DFT results

With r2SCAN+D3(BJ), we obtain for P<sub>3</sub>S<sub>2</sub>Se<sub>4</sub>Sn<sub>6</sub> [#12] a theoretical band gap of 0.00 eV.
Calculations on HfN<sub>2</sub>VZr [#8] with r2SCAN meta-GGA yield a theoretical band gap of 0.00 eV.
With M06-2X, we obtain for SrCaO2 [P-3m1] (P-3m1 order with 12% unlike pairs) a theoretical band gap of 7.14 eV.
Calculations on Sr2PtCoSi2 [P-4m2] with HSE12s yield a theoretical band gap of 0.00 eV.